{"formula": "Ta4Hf3NbC4", "sg": "P1", "xc": "DFT (PBEsol)", "mean separation ⟨d⟩ between hafnium and its 3 closest neighbors [Å]": 2.260}